Computed values

SnMg2GeP4 in I-4 was studied in HSE06 hybrid DFT (remark: doubtful: it includes the strain energy of another functional's geometry), where its energy of mixing from MgGeP2 and MgSnP2 in the I-42d structure equals 4.226 meV/atom.